Within SevenNet-0 (machine-learned potential), Ni2CuGe4 (space group R-3m) (remark: without LO-TO splitting) is found to have a maximum zone-center phonon frequency (no LO-TO splitting) of 246 1/cm.
Within PET-OMat-S (machine-learned potential), LaPdSi (space group P63/mmc, hexagonal) (remark: without LO-TO splitting) is found to have a maximum zone-center phonon frequency (no LO-TO splitting) of 290 1/cm.
Mg2AgAlSe4 (space group I-42m, tetragonal) was studied in MACE-MPA-0 (machine-learned potential) (remark: without LO-TO splitting), where its maximum zone-center phonon frequency (no LO-TO splitting) equals 329 1/cm.
MgTiIrPt (space group I-4m2, tetragonal) was studied in PBEsol (remark: without LO-TO splitting), where its maximum zone-center phonon frequency (no LO-TO splitting) equals 351 1/cm.